{"formula": "(30-32)[1-210] STGB in hcp Ru", "xc": "r2SCAN", "shortest Ru-Ru distance [Å]": 2.44}